ordered Ba₀.₅Sr₀.₅O₂ in C2/m
functional: DFT-HSE06
calculated smallest direct band-gap energy E_g,dir: 4.71 eV

Ca₄LaO(BO₃)₃ in Cm
functional: DFT-HSE06
calculated smallest direct band-gap energy E_g,dir: 6.06 eV